When Cd7S4Te3 (R3m) is calculated with r²SCAN+rVV10, the calculated band gap is 0.19 eV. When GaHfVZn (F222, #22) is calculated with PBEsol+DMFT, the calculated band gap is 0.00 eV. When Br<sub>2</sub>HLu (P6<sub>3</sub>/mmc, #194) is calculated with CAM-B3LYP, the calculated band gap is 7.57 eV. When AuPSr<sub>2</sub> (Fm-3m, #225) is calculated with WC, the calculated band gap is 0.53 eV. We ran GGA-PBEsol on H<sub>6</sub>OsTh (R-3m, #166) (ε<sub>biax</sub> = +2% in the (10-10) plane) and found that its calculated band gap is 1.92 eV. When Co<sub>3</sub>MgNiSc (R3m, #160) is calculated with OFR2, the calculated band gap is 0.00 eV. When HfO<sub>8</sub>Sn<sub>3</sub> (Immm, #71) (fixed Sn<sub>3</sub>GeO<sub>8</sub> cell) is calculated with HISS, the calculated band gap is 5.52 eV. We ran PBEsol+SOC on CaInLaZn (Imm2, #44) and found that its calculated band gap is 0.00 eV. We ran optPBE-vdW on Be<sub>2</sub>CdTe<sub>6</sub>Zn<sub>3</sub> (P3m1, #156) and found that its calculated band gap is 1.11 eV. When 2H-WSe2 (P63/mmc) is calculated with optB88-vdW, the calculated band gap is 1.02 eV. Measurements on WSe2 (P63/mmc) find a band gap of 1.2 eV (2H, bulk, indirect). We ran HSE on Bi<sub>6</sub>CaIn<sub>3</sub>Sr<sub>2</sub> (C2/m, #12) (sheared by +1.5% between the [001] and [010] axes) and found that its calculated band gap is 0.00 eV. When AlIn<sub>4</sub>P<sub>2</sub>Sb<sub>3</sub> (Cm, #8) is calculated with HSE, the calculated band gap is 0.69 eV.